the (1 1 0) monoclinic La₂PdZn surface (space group P2₁/m) (10.6 Å slab) was studied in r²SCAN+SOC, where its mean density of states in a window of roughly ±0.2 eV centred on EF equals 1.018 states/eV per atom.